compound  space group  system  functional  result
TiNbCo2Si2  #8  -  HSE06  calculated bandgap energy 0.00 eV
In7AlP2Sb6  #6  Ti-for-In substitution (site 3 of 7), sublattice concentration 1/14  PBEsol  ΔE_sub 0.57 eV
C15 TiCo2  Fd-3m  Pt substituting for Co, 1 in 16  HISS  electronic density of states near the Fermi level (within about 0.4 eV) 0.769 states/eV per atom
TiSn2Pt2Se10  C2/m  sheet, 2 layers  r2SCAN+D3(BJ)-ATM  VBM depth below vacuum 5.83 eV
PtCoO2  #166  Zn-for-Co substitution, sublattice concentration 1/7  r2SCAN+rVV10  ΔE_sub 0.36 eV
Sc2TaB2  #15  -  PET-OMat-S (machine-learned potential)  bulk modulus 99 GPa
BaSr5N3H3  #157  -  HSE06  bulk modulus 39 GPa
Ba2NbSnO6  #225  -  PBEsol  electronic density of states near the Fermi level (within about 0.4 eV) 0.214 states/eV per atom; Hill-averaged shear modulus G_H 64.41 GPa; Young's modulus (Voigt–Reuss–Hill average) 167.2 GPa; highest Γ-point phonon frequency of the simulation cell 721.4 cm-1; ν (Hill average) 0.298; longitudinal wave speed c_L in a polycrystal 5.844 km s⁻¹
Ag2CdSnTe4  #121  Se-for-Te substitution, sublattice concentration 1/16  HSE06  calculated maximum gap around the Fermi energy 0.562 eV; calculated ε(lowest unoccupied) − ε(highest occupied) 0.562 eV
YNiCuSi2  #119  (100)-oriented surface, 11.8 Å thick film  HSE06  vacuum work function 4.29 eV
RhCo4Al5  #123  (110)-oriented surface, 8.1 Å thick film  HSE06  vacuum work function 4.70 eV
Sc4Pt2AuAg  R-3m  neutral Pt vacancy, 32-atom cell, from the pure elements  r²SCAN  defect formation energy 3.14 eV